layer-ordered wurtzite AlN with all dopants in every second basal plane (Mg on 12.5% and Hf on 12.5% of all cation sites), stress-free, Al36Mg6Hf6N48 cell, uniform polarization reversal through the layered hexagonal structure; GGA-PBEsol (remark: not checked against measurements); switching barrier E<sub>b</sub> 113.7 meV per formula unit; reaction energy of polarization switching, E<sub>final</sub> − E<sub>initial</sub>, without dopant rearrangement -0.1 meV per formula unit; spontaneous polarization P<sub>s</sub> (half the switched charge along c) 122.8 μC/cm²
Hf<sub>0.5</sub>Zr<sub>0.5</sub>O<sub>2</sub>:Ba (Pca2₁, 3.12% cation-site substitution, 1.56% of O sites vacant for charge balance), (111) film at 0% biaxial strain, one quasi-random Zr16Hf15BaO63 cell, lowest unconstrained path found for polarization reversal in 32 formula units; r2SCAN+rVV10 (remark: not checked against measurements); switching barrier E<sub>b</sub> 49.2 meV per formula unit
polar orthorhombic (Pca21) ZrO2 with Er on 6.25% of the cation sites and compensating vacancies on 1.56% of the O sites, (001) film at +2% biaxial strain, one quasi-random Zr30Er2O63 cell, uniform polarization reversal with oxygen crossing the cation planes, through Pbcm; GGA-PBEsol (remark: not checked against measurements); switching barrier E<sub>b</sub> 142.4 meV per formula unit; reaction energy of polarization switching, E<sub>final</sub> − E<sub>initial</sub>, without dopant rearrangement 2.8 meV per formula unit; spontaneous polarization P<sub>s</sub> (half the switched charge along c) 68.7 μC/cm²
hafnium-doped wurtzite AlN (6.25% of the cation sites) with 2.08% compensating cation vacancies, (0001) film at 0% biaxial strain, one quasi-random Al44Hf3N48 cell, uniform polarization reversal through the layered hexagonal structure; r2SCAN+rVV10 (remark: not checked against measurements); switching barrier E<sub>b</sub> 352.8 meV per formula unit; reaction energy of polarization switching, E<sub>final</sub> − E<sub>initial</sub>, without dopant rearrangement 2.5 meV per formula unit; spontaneous polarization P<sub>s</sub> (half the switched charge along c) 128.3 μC/cm²
polar o-HfO<sub>2</sub> co-doped on the cation sublattice with Si (6.25%) and Sn (6.25%), stress-free, one quasi-random Hf28Si2Sn2O64 cell, uniform polarization reversal through the tetragonal structure; GGA-PBEsol (remark: not checked against measurements; the polar phase is strongly distorted; the tetragonal structure is distorted); switching barrier E<sub>b</sub> 21.9 meV per formula unit; reaction energy of polarization switching, E<sub>final</sub> − E<sub>initial</sub>, without dopant rearrangement 9.8 meV per formula unit; spontaneous polarization P<sub>s</sub> (half the switched charge along c) 35.1 μC/cm²
wurtzite AlN with 16.7% Zn and 16.7% Si on the cation sublattice, (0001) film at 0% biaxial strain, one quasi-random Al32Zn8Si8N48 cell, lowest unconstrained path found for polarization reversal in 48 formula units; r2SCAN+rVV10 (remark: not checked against measurements); switching barrier E<sub>b</sub> 93.0 meV per formula unit
wurtzite AlN with 16.7% Ca and 16.7% Zr on the cation sublattice, (0001) film at -3% biaxial strain, one quasi-random Al32Ca8Zr8N48 cell, lowest unconstrained path found for polarization reversal in 48 formula units; HSE06 on r2SCAN+rVV10 geometries (remark: not checked against measurements); switching barrier E<sub>b</sub> 33.0 meV per formula unit
wurtzite ZnO with Y on 4.17% of the cation sites and compensating vacancies on 2.08% of the cation sites, stress-free, one quasi-random Zn45Y2O48 cell, lowest unconstrained path found for polarization reversal in 48 formula units; GGA-PBEsol (remark: not checked against measurements); switching barrier E<sub>b</sub> 49.6 meV per formula unit